{"formula": "AgTeS2", "sg": "Pmn21", "case": "+2% (010) biaxial strain, out-of-plane dimension fixed", "xc": "r2SCAN+SOC", "remark": "doubtful: the average over energy may be far from the value at the Fermi level itself, and can even change the other way", "electronic DOS in a window of about ±0.2 eV centered on the Fermi energy [states/eV per atom]": 0.177}
{"formula": "W3Si2", "sg": "P4/mbm", "case": "under biaxial strain of +2% in the (001) plane", "xc": "r2SCAN-L", "electronic DOS in a window of about ±0.2 eV centered on the Fermi energy [states/eV per atom]": 0.529}
{"formula": "Pt2In", "sg": "P63/mmc", "xc": "vdW-DF3-opt2", "electronic DOS in a window of about ±0.2 eV centered on the Fermi energy [states/eV per atom]": 0.292}
{"formula": "HfVRuNi", "sg": "P4mm", "case": "with the lattice vectors of HfTiRuNi", "xc": "TASK", "remark": "doubtful", "electronic DOS in a window of about ±0.2 eV centered on the Fermi energy [states/eV per atom]": 0.712, "average band velocity magnitude at EF [10⁵ m/s]": 2.821, "spin polarization P close to the Fermi level [%]": 17.56, "maximum local spin moment [μ_B]": 1.877}